{"compound": "adsorbate-free Ag(111) surface", "system": "ordered monolayer of the thiol C4H10S (R-SH → RS* + ½ H2, R = butyl), molecular coverage 5.56 nm⁻², 2 per periodic cell", "method": "optB88-vdW on rev-vdW-DF2 geometries", "remark": "not checked against measurements; without the metal adatoms that real thiolates bind", "reaction energy per molecule (from the uncoated surface and the gas, negative if favourable) [eV]": -1.06}
{"compound": "adsorbate-free Mo(110) surface", "system": "ordered monolayer of the amine C8H19N (R-NH2 → RNH2*, R = octyl), molecular coverage 3.58 nm⁻², 1 per periodic cell", "method": "rev-vdW-DF2", "remark": "not checked against measurements", "reaction energy per molecule (from the uncoated surface and the gas, negative if favourable) [eV]": -1.74, "reaction energy per area (from the uncoated surface and the gas, negative if favourable) [eV/nm²]": -6.2, "work function of the uncoated surface [eV]": 4.86}
{"compound": "silanol-terminated alpha-quartz SiO₂(0001) (9.7 OH nm⁻², all geminal)", "system": "ordered monolayer of the silanetriol C12H12O3Si (O-H* + R-Si(OH)3 → O-Si(OH)2R* + H2O, R = biphenyl-4-yl), molecular coverage 4.87 nm⁻², 2 per periodic cell", "method": "r2SCAN+rVV10 on rev-vdW-DF2 geometries", "remark": "not checked against measurements; the silanes aren't cross-linked; includes a rearrangement of the surface", "reaction energy per molecule (from the uncoated surface and the gas, negative if favourable) [eV]": -0.99}
{"compound": "bare α-Al2O3(0001)", "system": "ordered monolayer of the thiol C6HF5S (R-SH → RS* + H*, R = pentafluorophenyl, H* on a surface anion), 2.04 molecules per nm², 2 per cell", "method": "r2SCAN+rVV10 on rev-vdW-DF2 geometries", "remark": "not checked against measurements; a surface atom has sunk, which raises the work function, and another form may be as low", "reaction energy per molecule (from the uncoated surface and the gas, negative if favourable) [eV]": -2.41}
{"compound": "clean monoclinic WO₃(001)", "system": "ordered monolayer of the thiol C8H18S (R-SH → RS* + H*, R = octyl, H* on a surface anion), molecular coverage 1.84 nm⁻², 1 per periodic cell", "method": "rev-vdW-DF2", "remark": "not checked against measurements; protons moved, so the layer isn't quite the equation's product", "reaction energy per molecule (from the uncoated surface and the gas, negative if favourable) [eV]": -1.47, "reaction energy per area (from the uncoated surface and the gas, negative if favourable) [eV/nm²]": -2.7}
{"compound": "adsorbate-free Cu(111) surface", "system": "ordered monolayer of the sulfonic acid C18H38O3S (R-SO3H → RSO3* + ½ H2, R = octadecyl), molecular coverage 4.55 nm⁻², 1 per periodic cell", "method": "optB88-vdW on rev-vdW-DF2 geometries", "remark": "not checked against measurements", "reaction energy per molecule (from the uncoated surface and the gas, negative if favourable) [eV]": -3.21}
{"compound": "adsorbate-free W(110) surface", "system": "ordered monolayer of the carboxylic acid C13H26O2 (R-COOH → RCOO* + ½ H2, R = dodecyl), molecular coverage 3.54 nm⁻², 1 per periodic cell", "method": "BEEF-vdW on rev-vdW-DF2 geometries", "remark": "not checked against measurements; a carboxylate has bent over, and binds through its carbon too; a packing with broken molecules is lower, so the layer may not last", "reaction energy per molecule (from the uncoated surface and the gas, negative if favourable) [eV]": -2.48}
{"compound": "clean monoclinic HfO₂(1̄11)", "system": "ordered monolayer of the phosphonic acid C12H27O3P (R-PO(OH)2 → RPO3H* + H*, R = dodecyl, H* on a surface anion), molecular coverage 2.29 nm⁻², 1 per periodic cell", "method": "rev-vdW-DF2", "remark": "not checked against measurements; protons moved, so the layer isn't quite the equation's product", "reaction energy per molecule (from the uncoated surface and the gas, negative if favourable) [eV]": -4.39, "reaction energy per area (from the uncoated surface and the gas, negative if favourable) [eV/nm²]": -10.1}
{"compound": "clean anatase TiO₂(101) surface", "system": "ordered monolayer of the phosphonic acid C2H7O3P (R-PO(OH)2 → RPO3H* + H*, R = ethyl, H* on a surface anion), molecular coverage 5.17 nm⁻², 2 per periodic cell", "method": "rev-vdW-DF2", "remark": "not checked against measurements; protons moved, so the layer isn't quite the equation's product", "reaction energy per molecule (from the uncoated surface and the gas, negative if favourable) [eV]": -1.96, "reaction energy per area (from the uncoated surface and the gas, negative if favourable) [eV/nm²]": -10.2}
{"compound": "bare Ru(0001)", "system": "ordered monolayer of the carboxylic acid C13H10O2 (R-COOH → RCOO* + ½ H2, R = biphenyl-4-yl), 4.54 molecules per nm², 2 per cell", "method": "optB88-vdW on rev-vdW-DF2 geometries", "remark": "not checked against measurements", "reaction energy per molecule (from the uncoated surface and the gas, negative if favourable) [eV]": -2.35}
{"compound": "adsorbate-free Au(111) surface", "system": "ordered monolayer of the phosphonic acid C8H19O3P (R-PO(OH)2 → RPO3H* + ½ H2, R = octyl), molecular coverage 3.92 nm⁻², 2 per periodic cell", "method": "r2SCAN+rVV10 on rev-vdW-DF2 geometries", "remark": "not checked against measurements; without the herringbone reconstruction", "reaction energy per molecule (from the uncoated surface and the gas, negative if favourable) [eV]": -1.14, "work function of the uncoated surface [eV]": 5.30}
{"compound": "pristine TiN(100)", "system": "ordered monolayer of the phosphonic acid C10H6F17O3P (R-PO(OH)2 → RPO3H* + ½ H2, R = 1H,1H,2H,2H-perfluorodecyl), molecular coverage 2.8 nm⁻², 1 per periodic cell", "method": "optB88-vdW on rev-vdW-DF2 geometries", "remark": "not checked against measurements", "reaction energy per molecule (from the uncoated surface and the gas, negative if favourable) [eV]": -4.01}
{"compound": "adsorbate-free Co(0001) surface", "system": "ordered monolayer of the thiol C2H6S (R-SH → RS* + ½ H2, R = ethyl), molecular coverage 3.81 nm⁻², 1 per periodic cell", "method": "optB88-vdW on rev-vdW-DF2 geometries", "remark": "not checked against measurements", "reaction energy per molecule (from the uncoated surface and the gas, negative if favourable) [eV]": -1.78}
{"compound": "bare Cu2O(111)", "system": "ordered monolayer of the alcohol C10H5F17O (R-OH → RO* + H*, R = 1H,1H,2H,2H-perfluorodecyl, H* on a surface anion), 1.61 molecules per nm², 1 per cell", "method": "rev-vdW-DF2", "remark": "not checked against measurements; a non-stoichiometric surface may be more stable; protons moved, so the layer isn't quite the equation's product; includes a rearrangement of the surface; the reference surface relaxed to a lower form", "reaction energy per molecule (from the uncoated surface and the gas, negative if favourable) [eV]": -1.74, "reaction energy per area (from the uncoated surface and the gas, negative if favourable) [eV/nm²]": -2.8}